First-principles data

Formula	Symmetry	System	Theory	Remark	Result
atomic Cl adsorbed on the clean MgO(100) surface	-	coverage 0.71 per nm²	r²SCAN+rVV10	-	min. d(Cl–Mg), adsorbate Cl to surface Mg 2.65 angstrom
aqueous [MnCl(H2O)5]²⁺	-	octahedral, quintet	ωB97M-V/SMD//B3LYP-D4 with no outer waters	-	WBI(Mn–Cl) 0.72; lowest Wiberg index between manganese and an aqua ligand 0.18; max Wiberg BO for Mn–aqua bonds 0.31
gas-phase reaction GaHEt2 → GaEt2 + H	-	-	a collision-limit estimate on PBE0-D3(BJ)	not checked against measurements	common logarithm of an upper bound on the high-pressure-limit rate constant in s⁻¹ at 200 °C -19.1; common logarithm of an upper bound on the high-pressure-limit rate constant in s⁻¹ at 300 °C -12.9; common logarithm of an upper bound on the high-pressure-limit rate constant in s⁻¹ at 400 °C -8.6
IrSi	Pnma, orthorhombic	(201) facet, outer planes as cut: Ir/Si/Si/Ir at depths of 0.0/0.4/0.7/1.1 Å, axes: 5.6 × 3.3 × 6.3 Å	r²SCAN+rVV10//rev-vdW-DF2	not checked against measurements	surface energy γ 2.86 J/m²
gas-phase dissociative ionization e⁻ + SiMe2(SiMe3) → SiMe2⁺ + SiMe3 + 2 e⁻	-	-	PBE0-D3(BJ)//ωB97X-D3(BJ)	not checked against measurements	thermodynamic threshold (T = 0 K) 10.09 eV
hexagonal ReB$_{2}$	-	r2SCAN structure	LAK	-	ballistic conductance per unit area across the (0001) plane 0.900 ×10¹⁵ S/m²; ballistic conductance per unit area across the (10$\bar{1}$0) plane 0.460 ×10¹⁵ S/m²; ballistic conductance per unit area across the (11$\bar{2}$0) plane 0.452 ×10¹⁵ S/m²; ballistic conductance per unit area across the (10$\bar{1}$1) plane 0.577 ×10¹⁵ S/m²
Σ67 (972)[-111] symmetric tilt grain boundary in fcc Al	-	-	LAK + Landauer transport	the same calculation in r2SCAN missed its lab check	AR 0.388 fΩ m²; mean electron reflectance 34.4 %; ballistic Landauer conductance per unit area 0.8870 ×10¹⁵ S/m²
W$_{2}$C	P$\bar{3}$1m, trigonal	Co atom occupying a W lattice site	RPBE on r²SCAN geometries	-	Co magnetic moment 0.66 μ_B
gas-phase reaction SiI(NMe2)3 → Si(NMe2)3 + I	-	-	CCSD(T)//PBE0-D3(BJ)	-	bond strength as the dissociation enthalpy at T = 298 K 346.2 kJ/mol
W_6 on clean AlN(10$\bar{1}$0)	-	lowest flat-lying form	r²SCAN+rVV10	the flat form isn't level	minimum W–W distance within the cluster 2.31 angstrom; minimum distance to surface N atoms 1.98 angstrom; total Bader charge of the cluster 0.40 e; m$_{s}$ of the cluster (Hirshfeld, net) 4.1 μ_B; cluster–support adhesion energy, E$_{adh}$ (gas-phase cluster fixed in the adsorbed geometry as reference, positive for binding) 13.64 eV
monoclinic ZrO$_{2}$($\bar{1}$11), hydroxylated (4.5 bridging OH per nm²)	-	tetrakis(dimethylamido)hafnium adsorbed on a full inhibitor layer of (dimethylamino)trimethylsilane (bound by SiMe3(NMe2) + H* → SiC3H9* + C2H7N; 3.0 per nm²), less one molecule per cell,, 1.33 nm² cell, gas at 10 Pa	transition-state theory on HSE06-D3(BJ)//r²SCAN+rVV10	not checked against measurements; with estimated vibrations	log10 θ$_{eq}$ of the intact molecule at 250 °C, neglecting reactions -9.6
hydroxylated anatase TiO2(001), with 4.7 terminal OH per nm²	-	reaction O-H* + InMe3 → O-InMe2* + CH4 (first ligand exchange), 1.28 nm² cell	rev-vdW-DF2//r²SCAN+rVV10	r2SCAN+rVV10 missed its lab check on barriers	activation barrier relative to the adsorbed state 0.32 eV; E$_{TS}$ − E(separated reactants) -0.44 eV
ionizing collision of an electron with a free PbS$_{2}$ molecule producing PbS + S⁺ + 2e	-	-	CCSD(T)//ωB97X-D3(BJ)	not checked against measurements	thermodynamic threshold (T = 0 K) 11.94 eV
monoclinic HfO$_{2}$	P2$_{1}$/c, monoclinic	H in an interstitial position, charge 0, spin 1/2, about C1 symmetry, nucleus: H with 1 O at 1.80 Å and 2 Hf at 2.13 to 2.50 Å, part of the defect and with the most spin	r²SCAN on HSE06 geometries	this charge is never the stable one	¹H isotropic hyperfine coupling constant 1141 MHz; ¹H anisotropic hyperfine constant b (A∥ = a + 2b) 6.35 MHz; Voronoi spin population of the atom 0.595 electrons
oxygen interstitial close to the amorphous Al$_{2}$O$_{3}$/amorphous InGaZnO$_{4}$ interface	-	3.9 Å into the amorphous InGaZnO4 from interface 1, bonded to 1 Ga + 2 O at charge +2, bonded to 1 Ga + 2 In at charge -2	r2SCAN meta-GGA	one site in one model; a metastable level in HSE06; the glass itself may hold the carrier; the same calculation in HSE06 missed its lab check	E$_{t}$ − E$_{v}$ (0/-1), a-InGaZnO$_{4}$ 0.73 eV; E$_{t}$ − E$_{v}$ (-1/-2), a-InGaZnO$_{4}$ 0.84 eV
Hacac* → acac* + H* on the Cu(111) surface	-	Hacac: acetylacetone (enol), acac: acetylacetonate	harmonic transition-state theory on optB88-vdW//rev-vdW-DF2	the same calculation in rev-vdW-DF2 missed its lab check on barriers	log10 of the forward rate constant in s⁻¹ at 200 °C 2.9; log10 of the forward rate constant in s⁻¹ at 300 °C 4.6; log10 of the forward rate constant in s⁻¹ at 400 °C 5.8; log10 of the reverse rate constant in s⁻¹ at 300 °C, per site at unit coverages 5.3; log10 of the reaction probability per incident gas molecule at 300 °C -5.8
gaseous (hexafluoroacetylacetonato)(vinyltrimethylsilane)copper (Cu(hfac)(vtms))	-	C atom (bonded to 3 F and C; one of 2 alike), isolated molecule	RPBE ΔSCF on r²SCAN+rVV10 geometries	its lab check passed, but lacked some of these elements	E$_{B}$(C 1s) (E$_{vac}$ = 0, calibrated to one experimental line) 297.70 eV; C 1s BE shift from C with 4 bonded H neighbors in CH$_{4}$ vapor 6.86 eV
CH$_{3}$CH$_{2}$C on Mo(321)	-	-	rev-vdW-DF2	-	net atoms-in-molecules (AIM) charge of the adsorbate -0.99 e; ΔΦ upon adsorption (1 adsorbate per 1.11 nm²) -0.29 eV; highest-frequency harmonic mode of the adsorbate 3005 cm^-1
CH$_{3}$F on the Si-terminated (111) surface of CoSi$_{2}$	-	-	rev-vdW-DF2	-	r(C–H) within the adsorbate 1.10 angstrom; r(C–F) within the adsorbate 1.41 angstrom
gaseous CoOI2	-	name: diiodooxocobalt	PBE0-D3(BJ)//ωB97X-D3(BJ)	a ground state's spin is unsure; an electronic state is unsure	electronic energy of the quartet relative to the sextet -0.08 eV
Al-terminated L12 Al3Sc(100) with 15.7 O atoms per nm², deposited at random and annealed	-	mean of 2 samples, 134 Å² surface cell	PBEsol + Boltzmann transport	the same calculation in r2SCAN missed its lab check on pure metals	complement of the specularity parameter, 1 - p (0 for specular scattering) 0.599; Δρ·d per surface, thick-film limit 15.94 μΩ cm nm
amorphous SiO2 with 4.1 OH per nm²	-	reaction O-H* + Hf(OiPr)4 → O-Hf(OiPr)3* + iPrOH (Hf(OiPr)4 = tetraisopropoxohafnium), 1.45 nm² cell, gas at 10 Pa	transition-state theory on HSE06-D3(BJ)//r²SCAN+rVV10	r2SCAN+rVV10 missed its lab check on sticking probabilities; a lower path may exist; one patch of a glass that a learned potential made; the slab has a lower form	lg(r$_{net}$ / s⁻¹) per site, competing pathways excluded, T = 150 °C 4.1; lg(r$_{net}$ / s⁻¹) per site, competing pathways excluded, T = 250 °C 4.1; lg(r$_{net}$ / s⁻¹) per site, competing pathways excluded, T = 350 °C 4.0; lg(r$_{net}$ / s⁻¹) per site, competing pathways excluded, T = 450 °C 3.8
an extra Al atom in amorphous SiBCN with 8% H	-	charge +1, mean over cells' lowest sites	r2SCAN meta-GGA	this method missed its lab check; the glass is a bond-switching model; the guest binds to a flaw of the glass in some cells	separation of the aluminum atom from its closest neighbor 1.82 angstrom
an isolated pair of neutral B and Si atoms	-	lowest electronic state found, relative to the separate atoms	scalar-relativistic Hartree-Fock	not checked against measurements	pair potential V(r) at r = 0.07 Å 9139.4 eV; pair potential V(r) at r = 0.1 Å 5440.5 eV; pair potential V(r) at r = 0.125 Å 3825.1 eV; pair potential V(r) at r = 0.15 Å 2827.0 eV; pair potential V(r) at r = 0.2 Å 1721.7 eV; pair potential V(r) at r = 0.25 Å 1152.2 eV